Computed values

Within r²SCAN+D3(BJ)+SOC, ordered ZnSe0.5Te0.5 in I-42d is found to have a mean atomic volume of 25.1 Å³ per atom.